{"compound": "Co3Zn", "space_group": "R-3m", "method": "optPBE-vdW", "orbital moment m_orb of the most strongly magnetic element [μB]": 0.082}
{"compound": "Ru2FeAl", "space_group": "Fm-3m", "system": "+1.6% biaxial strain in the (110) plane", "method": "LDA", "remark": "not the ground state", "orbital moment m_orb of the most strongly magnetic element [μB]": 0.082, "strain energy [meV/atom]": 9.320, "mean biaxial stress (tension positive) [GPa]": 7.197}
{"compound": "GaCo2Ge", "space_group": "Fm-3m", "method": "PBEsol", "orbital moment m_orb of the most strongly magnetic element [μB]": 0.026}
{"compound": "Os4IrCoSi2", "space_group": "P-4m2", "system": "on the lattice of Mo4IrCoSi2", "method": "r2SCAN", "remark": "doubtful", "orbital moment m_orb of the most strongly magnetic element [μB]": 0.045}
{"compound": "Ni2PtCoRu2", "space_group": "P4mm", "method": "r2SCAN", "remark": "doubtful", "orbital moment m_orb of the most strongly magnetic element [μB]": 0.076}
{"compound": "MnFe2Si", "space_group": "Fm-3m", "system": "+2% biaxial strain in the (001) plane, other dimensions held", "method": "LDA", "orbital moment m_orb of the most strongly magnetic element [μB]": 0.020, "strain energy [meV/atom]": 13.92, "mean biaxial stress (tension positive) [GPa]": 10.61}
{"compound": "Pt2MnTa", "space_group": "I4/mmm", "method": "PBEsol", "remark": "doubtful", "orbital moment m_orb of the most strongly magnetic element [μB]": 0.023}
{"compound": "CuIr6Fe", "space_group": "P4/mmm", "system": "keeping the FePt6Cu lattice", "method": "r2SCAN", "remark": "doubtful", "orbital moment m_orb of the most strongly magnetic element [μB]": 0.109}
{"compound": "Fe2CrCSn", "space_group": "P4/mmm", "system": "-2% biaxial strain in the (001) plane", "method": "r2SCAN", "remark": "doubtful", "orbital moment m_orb of the most strongly magnetic element [μB]": 0.007, "strain energy [meV/atom]": 12.68, "mean biaxial stress (tension positive) [GPa]": -8.988}
{"compound": "Co3Ga", "space_group": "Pm-3m", "system": "-2% biaxial strain in the (001) plane", "method": "WC", "orbital moment m_orb of the most strongly magnetic element [μB]": 0.094}
{"compound": "FePd2Ni", "space_group": "P4/mmm", "system": "+2% (001) biaxial strain, out-of-plane dimension fixed", "method": "PBEsol", "orbital moment m_orb of the most strongly magnetic element [μB]": 0.073, "strain energy [meV/atom]": 13.22, "mean biaxial stress (tension positive) [GPa]": 7.886}
{"compound": "LiMgPdSn-type CoFeCrGe", "system": "(001)-plane biaxial strain: +1.6%", "method": "LDA", "orbital moment m_orb of the most strongly magnetic element [μB]": -0.006, "strain energy [meV/atom]": 2.038, "mean biaxial stress (tension positive) [GPa]": 1.803}
{"compound": "L21 FeCo2Si", "system": "uniaxial strain ∥ [111]: +3%", "method": "LDA", "orbital moment m_orb of the most strongly magnetic element [μB]": 0.097, "strain energy [meV/atom]": 9.052, "uniaxial stress (+ tensile, − compressive) [GPa]": 9.361}
{"compound": "MnLaSiN", "space_group": "P4/nmm", "system": "uniaxial strain ∥ [001]: -3.6%", "method": "r2SCAN", "remark": "doubtful", "orbital moment m_orb of the most strongly magnetic element [μB]": 0.015, "strain energy [meV/atom]": 13.79, "uniaxial stress (+ tensile, − compressive) [GPa]": -7.768}
{"compound": "GaNiPtRh", "space_group": "F-43m", "method": "PBEsol", "orbital moment m_orb of the most strongly magnetic element [μB]": 0.044}
{"compound": "Al3Fe5", "space_group": "Im-3m", "system": "(001)-plane biaxial strain: +2%", "method": "r2SCAN", "remark": "doubtful", "orbital moment m_orb of the most strongly magnetic element [μB]": 0.048, "strain energy [meV/atom]": -9.553, "mean biaxial stress (tension positive) [GPa]": -3.241}
{"compound": "Co2B", "space_group": "I4/mcm", "system": "(001)-plane biaxial strain: +2.4%", "method": "r2SCAN", "remark": "doubtful", "orbital moment m_orb of the most strongly magnetic element [μB]": 0.039, "strain energy [meV/atom]": 14.03, "mean biaxial stress (tension positive) [GPa]": 9.707}
{"compound": "RhFeMnGe", "space_group": "F-43m", "system": "(111)-plane biaxial strain: -1.6%", "method": "LDA", "orbital moment m_orb of the most strongly magnetic element [μB]": 0.037}
{"compound": "SnZn2Ni4Fe", "space_group": "P4/mmm", "system": "keeping the FeIr4Zn2Sn lattice", "method": "r2SCAN", "remark": "doubtful", "orbital moment m_orb of the most strongly magnetic element [μB]": 0.057}
{"compound": "D03 AlFe3", "system": "uniaxial strain ∥ [111]: -3.6%", "method": "PBEsol", "orbital moment m_orb of the most strongly magnetic element [μB]": 0.049, "strain energy [meV/atom]": 18.73, "uniaxial stress (+ tensile, − compressive) [GPa]": -15.16}
{"compound": "CoFeV2", "space_group": "P4/mmm", "system": "keeping the Ti2FeCo lattice", "method": "PBEsol", "orbital moment m_orb of the most strongly magnetic element [μB]": 0.047}
{"compound": "Mn3Si", "space_group": "Fm-3m", "system": "uniaxial strain ∥ [111]: +0.5%", "method": "PBEsol", "remark": "doubtful", "orbital moment m_orb of the most strongly magnetic element [μB]": 0.011, "strain energy [meV/atom]": 0.253, "uniaxial stress (+ tensile, − compressive) [GPa]": 1.768}
{"compound": "AlPtCoMn", "space_group": "F-43m", "system": "(110)-plane biaxial strain: +1%", "method": "LDA", "orbital moment m_orb of the most strongly magnetic element [μB]": 0.048}
{"compound": "alpha-Fe", "system": "-2.4% strain along [111], no Poisson relaxation", "method": "PBEsol", "orbital moment m_orb of the most strongly magnetic element [μB]": 0.042, "strain energy [meV/atom]": 9.131, "uniaxial stress (+ tensile, − compressive) [GPa]": -11.47}
{"compound": "Zn2CoMn", "space_group": "P4/mmm", "method": "rVV10", "orbital moment m_orb of the most strongly magnetic element [μB]": 0.018}
{"compound": "AgCo", "space_group": "R-3m", "system": "P = 8 GPa", "method": "LDA", "orbital moment m_orb of the most strongly magnetic element [μB]": 0.084}
{"compound": "Mn3Ge", "space_group": "Pm-3m", "system": "+1.5% uniaxial strain along [001]", "method": "WC", "orbital moment m_orb of the most strongly magnetic element [μB]": 0.022, "strain energy [meV/atom]": 0.650, "uniaxial stress (+ tensile, − compressive) [GPa]": 1.351}
{"compound": "Fe2Sb3", "space_group": "R-3c", "system": "(0001)-plane biaxial strain: +1.5%", "method": "rVV10", "remark": "doubtful", "orbital moment m_orb of the most strongly magnetic element [μB]": 0.053, "strain energy [meV/atom]": 3.743, "mean biaxial stress (tension positive) [GPa]": 1.802}
{"compound": "full-Heusler AlFeCo2", "system": "(110)-plane biaxial strain: +0.8%", "method": "PBEsol", "orbital moment m_orb of the most strongly magnetic element [μB]": 0.050, "strain energy [meV/atom]": 1.755, "mean biaxial stress (tension positive) [GPa]": 3.310}
{"compound": "VCo", "space_group": "Pm-3m", "system": "+1% strain along [110], no Poisson relaxation", "method": "LDA", "orbital moment m_orb of the most strongly magnetic element [μB]": 0.039, "strain energy [meV/atom]": 0.881, "uniaxial stress (+ tensile, − compressive) [GPa]": 3.225}
{"compound": "Rh2CrCa", "space_group": "P4/mmm", "method": "PBEsol", "orbital moment m_orb of the most strongly magnetic element [μB]": 0.026}
{"compound": "AlNiCo2", "space_group": "Fm-3m", "system": "uniaxial strain ∥ [111]: -0.8%", "method": "PBEsol", "orbital moment m_orb of the most strongly magnetic element [μB]": 0.032, "strain energy [meV/atom]": 0.975, "uniaxial stress (+ tensile, − compressive) [GPa]": -3.301}